Computed values

We ran r2SCAN+rVV10 on Co$_\text{W}$ in 2H-tungsten diselenide (P6$_{3}$/mmc) and found that its minimum Co–Se interatomic distance in charge state 0 is 2.37 angstrom and its displacement of Co from the lattice site in charge state 0 is 0.24 angstrom.

When Co$_\text{As}$ in As$_{2}$Se$_{3}$ (arsenic triselenide) (C2/m) (4i site, CN = 6 (Se), mean d = 2.68 Å) is calculated with DD-RSH-CAM (remark: this charge state isn't settled), the minimum Co–Se interatomic distance in charge state -1 is 2.60 angstrom, the displacement of Co from the lattice site in charge state -1 is 0.12 angstrom, the minimum Co–Se interatomic distance in charge state -3 is 2.61 angstrom and the displacement of Co from the lattice site in charge state -3 is 0.23 angstrom.